Computed values

Crystal & Symmetry & System & Functional & Result \\
\hline
SiSn & P6$_{3}$mc & - & r2SCAN & aggregate compressional wave velocity V$_{P}$ 5.175 km/s; polycrystalline transverse sound velocity 3.074 km/s; elastic-constant Debye temperature T$_{D}$ 337.0 K \\
KYHf2O6 & Amm2 & - & HSEsol & calculated direct band gap 5.963 eV \\
CoC2N2S2 & - & sheet & MACE-MPA-0 (machine-learned potential) & lowest optical-branch frequency at the BZ center (negative for an imaginary mode) 151.7 cm⁻¹ \\
H2CoO2 & P-3m1 & - & PBE+D2 & calculated bandgap 0.00 eV \\